Tutton salt Rb2Mg(SO4)2·6H2O: theory against experiment

Density: calculated: r2SCAN meta-GGA 2.41 g/cm³ | measured: 2.386 g/cm³ (monoclinic, 293 K)